At the r²SCAN level, La4Y8Ni8Cu4Si20SeS3 (Fmm2) shows a K_0 of 110 GPa.
As measured, Bi2Se3 (rhombohedral, R-3m) has a band gap of 0.3 eV (single crystal). According to rev-vdW-DF2, dibismuth triselenide (Bi2Se3) (P63mc) has a theoretical E_gap of 0.28 eV.
At the r²SCAN level, Mg6Zn5In2Sb2O18F2 (I-4) shows a theoretical E_gap of 2.26 eV.
According to r²SCAN, CaPd2Si2 (I4/mmm) has a formation energy from the elements of -0.81 eV atom⁻¹.
According to r²SCAN, Zn4AsS2Br (I-4) has a formation energy from the elements of -0.74 eV atom⁻¹.
At the r²SCAN+rVV10 level, SbScSe3 (Fddd) shows a formation energy from the elements of -1.09 eV atom⁻¹.
At the r²SCAN level, N3Nb4Pt2 (P63/mmc) (without spin polarization) shows a calculated density of 11.72 g cm⁻³.
According to r²SCAN, MnRh2ZnSb (I4/mmm) has a net spin moment of 0.00 μ_B/atom.
At the r²SCAN+rVV10 level, K2Sc9Te10 (P-3m1) shows a calculated density of 4.89 g cm⁻³, an energy above the convex hull of competing phases of 37 meV/atom, a cohesive energy of the solid of 4.40 eV atom⁻¹ and a D(E_F) of 0.57 per eV per atom.
At the r²SCAN level, Hf14Ge3N12 (P-6m2) shows a theoretical E_gap of 0.00 eV.
At the r²SCAN+rVV10 level, Se2SnSr (0001) (R-3m) shows a surface energy γ of 0.34 J/m2.
At the r²SCAN level, Ag5In2O6 (P-31m) shows a calculated density of 7.81 g cm⁻³, an energy above the convex hull of competing phases of 27 meV/atom, a cohesive energy of the solid of 3.57 eV atom⁻¹ and a D(E_F) of 0.45 per eV per atom.
At the GGA-PBEsol level, Ca6Mg23 (110) (Fm-3m) shows a surface energy γ of 0.72 J/m2.
At the r²SCAN level, Ca4Cu3Ga (Amm2) shows a formation energy from the elements of -0.20 eV atom⁻¹.
According to G0W0 with spin-orbit coupling, Al3InTe6 (P31) has a theoretical E_gap of 2.03 eV.
According to r²SCAN+rVV10, the (001) surface of TaIr2AlSb2 (I-42d) has an E_vac − E_F of 4.09 eV.
At the r²SCAN level, N4Pt2Zr5 (P-3m1) shows a theoretical E_gap of 0.00 eV.
At the r²SCAN+U level, a (001)-oriented surface of copper(II) aluminate (CuAl2O4) (P4122) shows a surface energy γ of 1.55 J/m2.
According to r²SCAN, Nb3O6Sc (R-3) has a shear modulus G of 60 GPa and a Young modulus of 158 GPa.
According to r²SCAN, Al2B4Sc (R-3m) has a formation energy from the elements of -0.40 eV atom⁻¹.
At the HSEsol level, MgPH (Ama2) shows a formation energy from the elements of -0.41 eV atom⁻¹.
According to DFT-LDA, C3HfSc3 (I4132) (remark: the magnetic order is undecided) has a net spin moment of 0.06 μ_B/atom.
At the r²SCAN+rVV10 level, Cd30S11Se21Sn (Cm) shows an average volume per atom of 27.2 Å^3/atom.
According to r²SCAN, AlIr2Sc (331) (Fm-3m) has an E_vac − E_F of 3.95 eV.